DFT results

Crystal & Symmetry & Case & Functional & Remark & Result \\
\hline
Ru & P6₃/mmc, hexagonal & Zr_Ru at the (10-11) CTB & DFT (r2SCAN) & - & net Bader charge on Zr at the tighter of the fault-plane sites 1.52 e; Zr nearest-neighbor distance, tighter site in the fault plane 2.593 Å; QTAIM charge of Zr at a site remote from the fault 1.58 e; Zr nearest-neighbour distance far from the fault plane 2.709 Å; relaxation volume at a bulk-like site far from the fault plane 6.9 Å³ \\
GaAs & F-43m, cubic & Zr substituting for Ga at an intrinsic stacking fault (ISF) on (111), q = +1 & r2SCAN (VASP) & - & Bader charge of Zr at the site nearest the fault plane 1.7 e; closest zirconium–arsenic contact at the position nearest the plane of the fault 2.597 Å; distance of the Zr atom from its nominal position when occupying the site nearest the fault plane 0.06 Å; QTAIM charge of Zr at a site remote from the fault 1.7 e; d_min(Zr–As) far from the fault 2.593 Å; off-center displacement of Zr far from the fault 0.01 Å \\
RuAl & Pm-3m, cubic & Zr substituting for Ru at the (112) antiphase boundary, R = 1/2[11-1], after in-plane sliding away from the ideal structure & DFT (r2SCAN) & - & Bader charge of Zr at the site nearest the fault plane 1.33 e; nearest-neighbor distance of Zr on the site nearest the fault plane 2.562 Å; QTAIM charge of Zr at a site remote from the fault 1.28 e; Zr nearest-neighbour distance far from the fault plane 2.759 Å; relaxation volume at a bulk-like site far from the fault plane 10.7 Å³ \\
metal-insulator-metal stack of monoclinic (010) ZrO₂ with (001) TiN electrodes & - & Zr atom (bonded to 7 O at 2.01 to 2.79 Å and 1 N at 2.64 Å; 2.7 Å into the monoclinic ZrO2(010) from the electrode's outer plane) in a stack & DFT (r2SCAN) & one small model of the interface; the stack has a lower, rebuilt form; the stack's own moments are left out & ground-state Bader charge of Zr 2.67 e; electron gain on the core-hole atom in bands within about 1 eV of the Fermi level 0.74 \\
a-SiO₂ (4.1 OH/nm²) & - & Zr atom (in Cl2Zr; bonded to 2 Cl, and to 2 O of the surface) of the adsorbed product of the step O-H* + O-ZrCl3* → (O)2ZrCl2* + HCl (earlier: ZrCl4 binds at O-H and loses Cl as HCl), adsorbed at a surface density of 0.69 × 10¹⁴ per cm² & r2SCAN on r2SCAN+rVV10 geometries & one small patch, and a learned potential made the glass; the surface is metastable, as it has a lower form; the product may have lower forms & ground-state Bader charge of Zr 2.51 e; Q_Bader of Zr (final state, incl. core-hole charge) 2.52 e; gain in QTAIM electron population of the adsorbate due to the core hole (exaggerates the charge transfer) 0.47 \\
hydroxylated (-111) surface of monoclinic ZrO₂ with 4.5 bridging OH groups per nm² & - & surface Zr atom (bonded to 6 O, and to N of the adsorbate; 1.5 Å below the adsorbate-free surface's top heavy atom; one of 2 alike) beside the adsorbed product of the step O-H* + Zr(NEtMe)4 → O-Zr(NEtMe)3* + HNEtMe, adsorbed at a surface density of 0.75 × 10¹⁴ per cm² & r2SCAN on r2SCAN+rVV10 geometries & the product may have lower forms & ground-state Bader charge of Zr 2.64 e; Q_Bader of Zr (final state, incl. core-hole charge) 2.66 e; highest minus lowest initial-state Zr 3d5/2 core-level shift (CLS) among like atoms 0.20 eV \\
TiN(111)/Hf₀.₅Zr₀.₅O₂/TiN(111) heterostructure with an orthorhombic Hf₀.₅Zr₀.₅O₂ layer & - & Zr atom (bonded to 5 O at 2.08 to 2.72 Å and 3 Ti at 2.96 to 3.48 Å; 2.7 Å into the orthorhombic Hf0.5Zr0.5O2 from the electrode's outer plane that the polarization points towards) in a stack & DFT (r2SCAN) & one small model of the interface; the stack's own moments are left out & ground-state Bader charge of Zr 1.69 e; electron gain on the core-hole atom in bands within about 1 eV of the Fermi level 1.08 \\
lone zirconium atom on a free-standing one-layer h-BN membrane with a 21.8° pentagon/heptagon tilt grain boundary of the B-B bonded type & - & adsorbed state for incidence from below & r2SCAN+rVV10 & - & net atomic charge of Zr from Bader analysis 0.83 e; μ_Zr (Hirshfeld) 1.73 μ_B; total spin moment M_tot 2 μ_B; minimum Zr–B separation 2.33 Å; minimum Zr–N separation 2.42 Å \\